Calculated properties

compound & symmetry & case & functional & remark & result \\
\hline
AgInHfS$_4$ & Imma & hole transport & HSE06+SOC & - & thermoelectric power at 600 K and a carrier density of 1e+18 cm⁻³ 708 μV/K; thermoelectric power at 600 K and a carrier density of 1e+19 cm⁻³ 511 μV/K; thermoelectric power at 600 K and a carrier density of 1e+20 cm⁻³ 320 μV/K; thermoelectric power at 600 K and a carrier density of 1e+21 cm⁻³ 149 μV/K \\
gamma-Sn$_3$N$_4$ & - & - & r²SCAN & - & Froehlich coupling parameter of the electron polaron 0.333; polaron binding energy E$_{pol}$ (electron) 27 meV; polaron effective mass m*$_p$ (electron) 0.13 m_0; effective LO phonon energy ħω_LO 80 meV \\
YAgSi & P$\bar{6}$2m & hole transport & r2SCAN+SOC & The undoped crystal's own electrons and holes change the coefficient by 10 μV/K or more up to 10²⁰ per cm³ at 300 K, up to 10²¹ at 600 K and up to 10²¹ at 900 K, and the second set's often at heavier doping and lower temperature too. Those values, of which some even have their sign reversed, hang on the overlap, and on giving electrons and holes the same relaxation time. r2SCAN can close a real gap. HSE06 gives these bands no gap & thermoelectric power at 600 K and a carrier density of 1e+18 cm⁻³ -15 μV/K; thermoelectric power at 600 K and a carrier density of 1e+19 cm⁻³ -14 μV/K; thermoelectric power at 600 K and a carrier density of 1e+20 cm⁻³ -8 μV/K; thermoelectric power at 600 K and a carrier density of 1e+21 cm⁻³ 52 μV/K \\
ScNi & Pm$\bar{3}$m & scandium 2p core state, reference: scandium, in space group 194 & r²SCAN & - & core-level binding energy referenced to the Fermi level 398.56 eV; BE shift 0.26 eV; initial-state BE shift -0.18 eV; relaxation contribution to the binding energy shift 0.45 eV \\
Ni$_2$WSe$_4$ & I$\bar{4}$2m & - & r2SCAN+rVV10 & - & average on-site harmonic force constant for nickel 124 N/m; average on-site harmonic force constant for tungsten 395 N/m; average on-site harmonic force constant for selenium 158 N/m \\
Ga$_2$AlTe$_3$ & C2/m & hole transport & r2SCAN+SOC & - & thermoelectric power at 900 K and a carrier density of 1e+18 cm⁻³ 633 μV/K; thermoelectric power at 900 K and a carrier density of 1e+19 cm⁻³ 435 μV/K; thermoelectric power at 900 K and a carrier density of 1e+20 cm⁻³ 242 μV/K; thermoelectric power at 900 K and a carrier density of 1e+21 cm⁻³ 86 μV/K \\
SrSc$_2$Si$_3$O$_{10}$ & P2$_1$/m & - & r²SCAN & without LO-TO splitting & highest phonon wavenumber at q = 0 (without LO–TO splitting) 1075 cm^-1 \\
Sr$_4$Ti$_4$O$_{11}$ & Amm2 & - & r2SCAN+U & - & magnetic moment 0.10 μB/atom \\
AlH3 & R-3c & at 600 K & r²SCAN & - & lattice contribution to the thermal conductivity 30 W/m-K; phonon thermal conductivity of the isotopically pure crystal 30 W/m-K; κ$_{ph}$ with boundary scattering for 100 nm grains 22 W/m-K; lattice thermal diffusivity 9.2 mm²/s; C$_V$ 3.31 MJ/(m³ K); specific-heat-weighted anharmonic phonon linewidth in percent of frequency 2.7 \\
Sc$_6$WO$_{12}$ & R$\bar{3}$ & - & r²SCAN & - & α$_a$ (300 K) 6.6 ×10⁻⁶ K⁻¹; α$_b$ (300 K) 6.6 ×10⁻⁶ K⁻¹; linear thermal expansion coefficient along the c axis at room temperature 8.3 ×10⁻⁶ K⁻¹ \\
HgCdTe2 & Cm & - & r2SCAN+rVV10 and r2SCAN & - & ν of the strongest IR band 117 cm^-1; band strength A of the most intense IR absorption 134 km/mol; sum of IR intensities 525 km/mol; highest LO frequency of the IR-active modes 157 cm^-1 \\
TlH$_5$P$_2$O$_8$ & C2/c & CB electrons & HSE06+SOC & - & peak thermoelectric power factor per relaxation time at room temperature 6.6 ×10¹⁰ W/(m K² s); peak thermoelectric power factor per relaxation time at 600 K 8.6 ×10¹⁰ W/(m K² s); peak thermoelectric power factor per relaxation time at 900 K 7.8 ×10¹⁰ W/(m K² s) \\
LiBa4Sb3O12 & Im-3m & - & r²SCAN & - & ν of the strongest IR band 251 cm^-1; band strength A of the most intense IR absorption 7883 km/mol; sum of IR intensities 15598 km/mol; highest LO frequency of the IR-active modes 735 cm^-1 \\
Hf$_2$N$_2$S & P$\bar{3}$m1 & CB electrons & HSE06+SOC & - & thermoelectric power at room temperature and a carrier density of 1e+18 cm⁻³ -448 μV/K; thermoelectric power at room temperature and a carrier density of 1e+19 cm⁻³ -254 μV/K; thermoelectric power at room temperature and a carrier density of 1e+20 cm⁻³ -93 μV/K; thermoelectric power at room temperature and a carrier density of 1e+21 cm⁻³ -23 μV/K \\
defect chalcopyrite HgAl$_2$S$_4$ & - & - & r²SCAN & - & highest LO frequency of the IR-active modes 494 cm^-1 \\
rock-salt ZrC & - & CB electrons & r2SCAN+SOC & The undoped crystal's own electrons and holes change the coefficient by 10 μV/K or more up to 10²¹ per cm³ at 300 K, up to 10²¹ at 600 K and up to 10²¹ at 900 K, and the second set's often at heavier doping and lower temperature too. Those values hang on the overlap, and on giving electrons and holes the same relaxation time. r2SCAN can close a real gap. HSE06 gives these bands no gap & thermoelectric power at 900 K and a carrier density of 1e+18 cm⁻³ -15 μV/K; thermoelectric power at 900 K and a carrier density of 1e+19 cm⁻³ -15 μV/K; thermoelectric power at 900 K and a carrier density of 1e+20 cm⁻³ -16 μV/K; thermoelectric power at 900 K and a carrier density of 1e+21 cm⁻³ -25 μV/K \\
ordered RuSb$_{1.5}$P$_{0.5}$ & Pm & - & r²SCAN & - & arithmetic mean of the phonon frequencies 189 cm^-1; Debye temperature from the mean phonon frequency 363 K; width of the largest phonon bandgap 17 cm^-1; vibrational zero-point energy 35.1 meV atom⁻¹; mass-specific isochoric heat capacity at 298 K 0.231 J g⁻¹ K⁻¹ \\
Ba4As2O & I4mm & - & r2SCAN and r2SCAN+rVV10 & - & largest electro-optic tensor element r$_{ij}$ 8.63 pm/V; largest EO figure of merit n³r 180 pm/V; largest n³r divided by the dielectric constant along the field 5.72 pm/V \\
SrCa$_2$PN & P4/mmm & - & r2SCAN+SOC & The undoped crystal's own electrons and holes change the coefficient by 10 μV/K or more up to 10¹⁸ per cm³ at 900 K, and the second set's often at heavier doping and lower temperature too. Those values hang on the gap, and on giving electrons and holes the same relaxation time. r2SCAN usually makes a gap too narrow. HSE06 gives these bands a gap of 1.17 eV & a-axis electrical conductivity per relaxation time σ/τ of the undoped material at 600 K 0.0014 ×10¹⁸ per Ω m s; a-axis electrical conductivity per relaxation time σ/τ of the undoped material at 900 K 0.030 ×10¹⁸ per Ω m s; intrinsic electrical conductivity in the c direction divided by the relaxation time at 600 K 0.0057 ×10¹⁸ per Ω m s; intrinsic electrical conductivity in the c direction divided by the relaxation time at 900 K 0.10 ×10¹⁸ per Ω m s \\
RhF4 & Fdd2 & - & HSE06 & - & high-frequency dielectric constant 3.05; refraction index 1.75; birefringence 0.157; optical reflectivity at photon energies below E$_g$ 0.074; electronic polarisability 6.09 Å³ per formula unit \\
Y$_2$OS$_2$ & P2$_1$/c & - & r²SCAN & - & average on-site harmonic force constant for yttrium 168 N/m; average on-site harmonic force constant for oxygen 165 N/m; average on-site harmonic force constant for sulfur 110 N/m \\
stumpflite (PtSb) & - & - & r²SCAN & - & energy below which phonons contribute half of the electrical resistivity at 77 K 6.8 meV \\
Zn$_2$Pt$_3$O$_8$ & C2/m & - & r2SCAN+SOC & - & undoped electrical conductivity over relaxation time along the best-conducting direction at 900 K 0.0016 ×10¹⁸ per Ω m s; σ/τ (no doping, second principal direction, T = 900 K) 0.00054 ×10¹⁸ per Ω m s; undoped electrical conductivity normalised by relaxation time τ (third principal axis, 900 K) 0.00049 ×10¹⁸ per Ω m s \\
Ba$_2$CaTeO$_6$ & Fm$\bar{3}$m & at T = 300 K & r²SCAN & - & lattice contribution to the thermal conductivity 3.4 W/m-K; phonon thermal conductivity of the isotopically pure crystal 3.4 W/m-K; κ$_{ph}$ with boundary scattering for 100 nm grains 2.8 W/m-K; lattice thermal diffusivity 1.5 mm²/s; C$_V$ 2.24 MJ/(m³ K); specific-heat-weighted anharmonic phonon linewidth in percent of frequency 2.6 \\
double perovskite Sr$_2$FeSbO$_6$ & P2$_1$/c & at T = 600 K & r2SCAN+U & - & median MFP of heat-carrying phonons 1.8 nm; thermal-conductivity-weighted median phonon group velocity 2.6 km/s; median τ$_{ph}$ (heat carriers) 0.79 ps \\
ZnInGaTe$_4$ & I$\bar{4}$ & CB electrons & r2SCAN+SOC & - & thermoelectric power at room temperature and a carrier density of 1e+18 cm⁻³ -452 μV/K; thermoelectric power at room temperature and a carrier density of 1e+19 cm⁻³ -260 μV/K; thermoelectric power at room temperature and a carrier density of 1e+20 cm⁻³ -102 μV/K; thermoelectric power at room temperature and a carrier density of 1e+21 cm⁻³ -40 μV/K \\
AgBiOF$_2$ & Cmcm & - & r²SCAN & - & static relative permittivity 23.3 \\
Na$_2$MnCr$_2$Se$_6$ & C2/m & at T = 300 K & r²SCAN & - & median speed of the phonons responsible for heat conduction along the easiest heat-flow direction 2.0 km/s; τ$_{median}$ of heat carriers along the axis of largest κ 7.0 ps \\
Cu$_2$HgSiS$_4$ & Pmn2$_1$ & - & r2SCAN+SOC & The undoped crystal's own electrons and holes change the coefficient by 10 μV/K or more up to 10¹⁸ per cm³ at 600 K and up to 10¹⁹ at 900 K, and the second set's often at heavier doping and lower temperature too. Those values, of which some even have their sign reversed, hang on the gap, and on giving electrons and holes the same relaxation time. r2SCAN usually makes a gap too narrow. HSE06 gives these bands a gap of 1.64 eV & a-axis Seebeck coefficient α$_a$ (undoped, T = 600 K) -387 μV/K; a-axis Seebeck coefficient α$_a$ (undoped, T = 900 K) -292 μV/K; b-axis Seebeck coefficient α$_b$ (undoped, T = 600 K) -491 μV/K; b-axis Seebeck coefficient α$_b$ (undoped, T = 900 K) -319 μV/K; S$_c$ (undoped, 600 K) -492 μV/K; S$_c$ (undoped, 900 K) -320 μV/K \\
ordered Sr$_{0.8}$Ca$_{0.2}$O & I4/m & - & r²SCAN & - & highest LO frequency of the IR-active modes 493 cm^-1 \\
Ca4AsPO & I4mm & - & r²SCAN & - & max. phonon frequency 502 cm^-1; highest zone-centre LO frequency 487 cm^-1; arithmetic mean of the phonon frequencies 202 cm^-1; Debye temperature from the mean phonon frequency 387 K; width of the largest phonon bandgap 46 cm^-1; vibrational zero-point energy 37.5 meV atom⁻¹ \\
CuPtGaO4 & Imma & at 600 K & r²SCAN & - & 3rd-order/2nd-order force ratio in percent for thermal displacements with classical statistics 22; percentage share of four-phonon interactions in the scattering of heat-conducting phonons 21; coherence contribution to lattice thermal conductivity in percent 15 \\